When WTiCV (R3m) is calculated with PET-MAD-S 1.6 (machine-learned potential), the C11 is 389.3 GPa, the C12 is 136.1 GPa, the C13 is 135.3 GPa, the C33 is 336.6 GPa and the C44 is -5.54 GPa.

We ran PET-OMat-S (machine-learned potential) on Sb (Fm-3m) and found that its C11 is 46.63 GPa, its C12 is 61.46 GPa and its C44 is 4.58 GPa.

We ran SevenNet-l3i5 (machine-learned potential) on cubic MnPd2Sb (Fm-3m, no. 225) (using the MnNi2Sb cell parameters) and found that its C11 is 322.5 GPa, its C12 is 383.2 GPa and its C44 is 92.66 GPa.

When LiHg2Al2 (P4/nmm) is calculated with PET-OMAD-S (machine-learned potential), the C11 is -7.80 GPa, the C12 is 114.9 GPa, the C13 is 45.62 GPa, the C33 is 110.7 GPa and the C44 is 12.95 GPa.